Computed values

| Crystal | Symmetry | System | Method | Remark | Result |
|---|---|---|---|---|---|
| NbN | P-6m2 | interstitial Cl (Cl(i)) diffusion, at rest Cl takes a site of N and pushes that atom out, in the fastest direction, along [001], under 1 bar each of HCl and H2, as if the solution stayed dilute and no compound formed | r2SCAN+rVV10 + harmonic transition-state theory on rescaled r2SCAN geometries and vibrations | not checked against measurements; the small cell strains the interstitial, raising its energy; the small cell strains the saddle, raising its energy; a lower path may have been missed; reaching this path from the most stable site may cost more | log10 of the permeability in atoms/(m s) (100 °C) -152.3; log10 of the permeability in atoms/(m s) (400 °C) -76.7; log10 of the permeability in atoms/(m s) (800 °C) -41.6 |
| elementary step Ru(C6H6)* + * → Ru* + C6H6* on Ru(10-11) | - | - | harmonic transition-state theory on RPBE//rev-vdW-DF2 | an adsorbate's ring lies on the surface, and has nearly left its metal; an earlier saddle may be higher | log10 of the forward rate constant in s⁻¹ (200 °C) 11.1; log10 of the forward rate constant in s⁻¹ (300 °C) 11.4; log10 of the forward rate constant in s⁻¹ (400 °C) 11.7 |
| alpha-Ge | - | S–Bi complex (S(Ge)–Bi(Ge)), at the measured lattice, charge +1, atom: S with 3 Ge at 2.40 Å, part of the defect | HSE06 ΔSCF on r2SCAN geometries | such values missed their lab check, which had only other elements; one k-point can split like atoms by about 0.3 eV | core-level S 2p binding-energy shift (relative to S on Ge's site at charge 0) 0.18 eV |
| Pd adatom on Rh(100) | - | - | transition-state theory on RPBE with r2SCAN+rVV10's prefactor | the same calculation in r2SCAN+rVV10 missed its lab check on barriers | rate per path of hopping in the easiest direction (25 °C) 17 s⁻¹; rate per path of hopping in the easiest direction (100 °C) 3000 s⁻¹; rate per path of hopping in the easiest direction (250 °C) 1.1e+06 s⁻¹; rate per path of hopping in the easiest direction (400 °C) 3e+07 s⁻¹ |
| reaction SiH3N(CH3)2* → N(CH3)2* + SiH3* on Si-terminated CoSi2(111) precovered with 2.7 Me-amd per nm² | - | 1.49 nm² cell, Me-amd: N,N'-dimethylacetamidinate | rev-vdW-DF2 | this method missed its lab check on clean surfaces' barriers; an adsorbed state may be short-lived; the layer has a lower arrangement that the search missed; the layer rearranges into a higher form than its reference, and a lower one may exist; only an estimate, as no saddle converged | activation barrier from the adsorbed reactant 1.14 eV |
| 4H-SiC | - | Fe atom occupying a Si lattice site (Fe(Si)), on the hexagonal site of Si, net spin 4 μB at charge 0 and 5 μB at charge -1 | DD-r2SCAN | - | transition level above valence band (0/-1) 1.03 eV; transition level below conduction band (0/-1) 2.47 eV |
| lattice diffusion of Al in fcc Ir | - | - | r²SCAN | this method missed its lab check | energy of the substitutional Al above the most stable state of Al there 0.00 eV; energy of the pair of substitutional Al and a vacancy on Ir sites above the most stable state of Al there 1.61 eV |
| bare β-Si3N4(0001) | - | F atom (in F2S; bonded to S; F-S 1.57 Å) of reacted SF6 (split into F2S (on N) and 4 × F (on Si)), coverage 0.67 per nm² | HSE06 ΔSCF on r2SCAN+rVV10 geometries | not checked against measurements; the surface is metastable, as it has a lower form; other products may be lower | core-level F 1s binding-energy shift (relative to F bonded to S in gaseous SF6) -2.07 eV |
| cubic SrTiO3 (Pm-3m) doped with Cl on 2.08% of the O sites (1.0×10²¹ cm⁻³) | - | periodic array of neutral dopants, at the undoped r2SCAN lattice, no spin-orbit coupling | LAK on r2SCAN geometries | the same calculation in HSE06 missed its lab check; forms that distort the whole host were lower | calculated change in the band gap on doping (between the host-like band edges) 0.112 eV |
| Si2CN4 | Aea2 | Mo atom occupying a Si lattice site (Mo(Si)) | r²SCAN | this charge state isn't settled | distance from the Mo atom to its nearest neighbour, N (charge -2) 2.03 Å; displacement of the Mo atom from the lattice site (charge -2) 0.74 Å |
| cubic Y2O3 | - | Hf–Ca complex (Hf(Y)–Ca(Y)), charge -1, spin 1/2, on the Y site with 6 O at a mean 2.28 Å and the Y site with 6 O at a mean 2.28 Å, about C1 symmetry, nucleus: Y with 6 O at 2.24 to 2.38 Å, 3.79 Å from the atom with the most spin | HSE06 | hardly checked against measurements for such a metal; the orbital term is left out, and may be large; the isotropic part lacks core polarization | isotropic ⁸⁹Y hyperfine coupling a -21.0 MHz; axial ⁸⁹Y hyperfine coupling b (A∥ = a + 2b) -2.64 MHz |
| Si vacancy with added 3 H near the interface of SiO2 on the polar faces of 4H-SiC | - | 0.7 Å into the 4H-SiC from interface 1, the Si face, (0001), of 4H-SiC against SiO2 | r²SCAN | one site in one model; the defect moves or rebonds away from this site; includes a wider rearrangement of the stack; not checked against measurements | passivation reaction energy (negative if exothermic) exchanging atoms with H2 molecules (Fermi level at mid-gap of 4H-SiC) -4.20 eV |